Computed values

Ce2TeS in P4/mmm, biaxially strained by -0.5% in the (100) plane by PBEsol (remark: doubtful) → density of states within about 0.2 eV of the Fermi level 3.162 states/eV per atom, spin polarisation near the Fermi level 61.78 %
YPb2Ge2 in P-3m1 by LDA → density of states within about 0.2 eV of the Fermi level 0.308 states/eV per atom
Heusler LuCu2In, under 15 GPa by PBEsol → density of states within about 0.2 eV of the Fermi level 0.296 states/eV per atom, mean Fermi velocity 7.087 10⁵ m/s
Ir2Au2Ga3Sn3 in Pm by LDA → density of states within about 0.2 eV of the Fermi level 0.281 states/eV per atom
MnFeB2 in P21/m, biaxially strained by -0.5% in the (001) plane by PBEsol → density of states within about 0.2 eV of the Fermi level 0.521 states/eV per atom, spin polarisation near the Fermi level -51.76 %, largest spin moment on one atom 1.685 μB, energy relative to the unstrained cell 0.635 meV/atom, mean in-plane stress, positive in tension -2.561 GPa
NiAuSn6Bi2 in C2, biaxially strained by -1.5% in the (010) plane by PBE → density of states within about 0.2 eV of the Fermi level 0.449 states/eV per atom
CuBiTe2 in R3m by LAK → density of states within about 0.2 eV of the Fermi level 0.239 states/eV per atom
Sr2NbTiO6 in P4/mmm, biaxially strained by +1% in the (001) plane by PW91 → density of states within about 0.2 eV of the Fermi level 0.218 states/eV per atom
Ti2GeO in Cmmm by PBEsol → density of states within about 0.2 eV of the Fermi level 0.360 states/eV per atom, mean Fermi velocity 3.452 10⁵ m/s
SnGe in P63mc, +2.4% uniaxial strain along [0001] by PBE → density of states within about 0.2 eV of the Fermi level 0.050 states/eV per atom
Hf2Pb3C3Sn2 in R3m, at 4 GPa by LDA → density of states within about 0.2 eV of the Fermi level 0.507 states/eV per atom
Pt4GeSi3 in R3m by PBEsol → density of states within about 0.2 eV of the Fermi level 0.213 states/eV per atom